Computed values

Calculations on Ir₂NiMg₃ [No. 65] with DFT-r2SCAN yield an intraband plasma frequency of 5.37 eV, a Fermi-surface rms average of vF of 6.65 ×10⁵ m/s, a ρλ of 11.8 ×10⁻¹⁶ Ω m², a lowest free-carrier plasma energy of 4.64 eV, a plasma frequency along the direction where it is highest of 6.01 eV and a resistivity–mean free path product along the best axis of 9.40 ×10⁻¹⁶ Ω m².